A neutral Be atom on Al's site in bare AlSb(110) surface (1.61 nm² slab cell) was studied in r²SCAN+rVV10, where its q_Bader(Be), first atomic layer equals 1.47 e, its Be Bader charge, second atomic layer equals 1.47 e, its Bader charge of Be in the second subsurface layer equals 1.47 e, its net Bader charge on the Be atom, fourth atomic layer equals 1.48 e and its Be Bader charge, sixth atomic layer equals 1.48 e.
Within r²SCAN+rVV10, a neutral Be atom on Ga's site in GaN (000-1) face covered with adsorbed hydrogen (θ(H) = 3/4, in-plane cell area 1.05 nm²) (remark: the polar slab has an unscreened field) is found to have a Be Bader charge, second atomic layer of 1.73 e, a net Bader charge on the Be atom, fourth atomic layer of 1.74 e and a Be Bader charge, sixth atomic layer of 1.73 e.